Crystal, Space group, System, Theory, Remark, Result
SrMgSn, Pnma, "(010) surface, 4.9 Å film", r2SCAN, -, average nearest-neighbor distance 3.012 Å; height difference between the highest and lowest nuclei in the film 2.478 Å; shortest interatomic contact 2.894 Å
orthorhombic CuGeNO, Pmc2₁, "(010) facet, film 6.7 angstroms in thickness", HSE06, -, average nearest-neighbor distance 1.834 Å; height difference between the highest and lowest nuclei in the film 3.721 Å; shortest interatomic contact 1.789 Å
AlCu₂Mn Heusler alloy, Fm3̄m, "(110) facet, film 8.3 angstroms in thickness", PBEsol, -, average nearest-neighbor distance 2.517 Å; height difference between the highest and lowest nuclei in the film 6.364 Å; shortest interatomic contact 2.506 Å
tetragonal InFrO₂, I4̄2d, "(110) facet, film 6.7 angstroms in thickness", HSE06, -, average nearest-neighbor distance 2.240 Å; height difference between the highest and lowest nuclei in the film 5.737 Å; shortest interatomic contact 1.932 Å
cubic MoW₂Nb, F4̄3m, "(110) facet, film 11.2 angstroms in thickness", r2SCAN, -, average nearest-neighbor distance 2.705 Å; height difference between the highest and lowest nuclei in the film 9.074 Å; shortest interatomic contact 2.650 Å
K2NiF4-type TiSr₂O₄, -, "(100) facet, film 9.7 angstroms in thickness", HSE06, -, average nearest-neighbor distance 2.085 Å; height difference between the highest and lowest nuclei in the film 7.891 Å; shortest interatomic contact 1.842 Å
Sc3IrO, R-3c, "(10-10) surface, 5.3 Å film", r2SCAN, -, average nearest-neighbor distance 2.195 Å; height difference between the highest and lowest nuclei in the film 4.420 Å; shortest interatomic contact 2.011 Å
BiCdBaF, -, "(100)-oriented film, roughly 9 angstroms thick, using the ordered phase's crystallographic axes, outermost bismuth atoms replaced by arsenic", PBEsol, -, average nearest-neighbor distance 2.625 Å; thickness excluding van der Waals radii 6.681 Å; shortest interatomic distance between a substituted site and the remainder of the film 2.658 Å
monoclinic NiCuO₂, C2/m, "(100) facet, film 4.8 angstroms in thickness", r2SCAN, doubtful, average nearest-neighbor distance 1.974 Å; height difference between the highest and lowest nuclei in the film 2.861 Å; shortest interatomic contact 1.956 Å
rhombohedral Al₂Ga₃P₂Sb₃, R3m, "(112̄0) facet, film 6.2 angstroms in thickness", r2SCAN, -, average nearest-neighbor distance 2.466 Å; height difference between the highest and lowest nuclei in the film 4.934 Å; shortest interatomic contact 2.317 Å
tetragonal SnCu₂LaSb, P4/nmm, "(110) facet, film 8.8 angstroms in thickness", r2SCAN, -, average nearest-neighbor distance 2.695 Å; height difference between the highest and lowest nuclei in the film 7.232 Å; shortest interatomic contact 2.535 Å
cubic SrB₆, Pm3̄m, "(110) facet, film 5.9 angstroms in thickness", r2SCAN, -, average nearest-neighbor distance 1.855 Å; height difference between the highest and lowest nuclei in the film 4.629 Å; shortest interatomic contact 1.625 Å